Computed values

Q: What does HSE06 give for Y5ScAs3Te3 (Cm, no. 8)?
A: The theoretical band gap is 0.00 eV.

Q: What does LDA give for the (10-10) surface of Ni2Zn2Ge (P-3m1) (3.4 Å film)?
A: The theoretical band gap is 0.00 eV.

Q: What does vdW-DF-cx give for the (10-10) surface of MgAu4CuAl2 (R-3m) (6.4 Å film)?
A: The theoretical band gap is 0.00 eV.

Task: estimate the HSE06 result for the (0001) surface of Rh2NiAl4 (R-3m) (6.7 Å film).
Answer: theoretical band gap 0.00 eV

Q: What does HSE06 give for the (10-10) Pb6Se5Te surface (P-3m1, no. 164) (thickness t = 7.5 Å)?
A: The theoretical band gap is 1.42 eV.

Task: estimate the PBEsol+DMFT result for Cr4Ru (I4/m).
Answer: theoretical band gap 0.00 eV

Task: estimate the LDA result for Zr3Ir2RhAl3 (P-62m).
Answer: theoretical band gap 0.00 eV

Task: estimate the vdW-DF2 result for the (010) surface of SrAu2SiSe4 (I222) (19.3 Å film).
Answer: theoretical band gap 1.20 eV